sapphire (Al₂O₃), Al-site Ca neighboring O-site Cl, charge +2, spin 1, about C1 symmetry, nucleus: Cl with 3 Al at 2.14 to 2.25 Å and 1 Ca at 2.50 Å, part of the defect, 6.03 Å from the atom with the most spin by HSE06 (remark: the isotropic part lacks core polarization; in a test radical the isotropic part was over 25% off the all-electron value) => Fermi contact term for ³⁵Cl 0.73 MHz, anisotropic HFCC b for ³⁵Cl (A∥ = a_iso + 2b) 0.88 MHz
a-In-Zn-O (cation ratio In:Zn = 1:2), Zn atom (with a share of the trapped electrons; neighbours O at 2.09, 2.10 and 2.12 Å; nearest metal Zn at 2.61 Å; 1.65 Å from the defect) at an O vacancy holding one H (charge -1; as H on metal; the missing O was bonded to 4 Zn; nearest metals Zn at 1.6 Å, Zn at 1.6 Å, Zn at 1.8 Å, Zn at 2.1 Å and Zn at 3.3 Å) by HSE06 ΔSCF on r2SCAN geometries (remark: not checked against measurements; a learned potential made the glass; it may ionize in a larger cell; metals trap two of the electrons, and in HSE06 such forms are almost never as stable as charge +1; without the cell's charged background, about 0.2 eV higher per unit of positive charge) => ΔEB(Zn 2p) with respect to the pristine-film Zn average 0.13 eV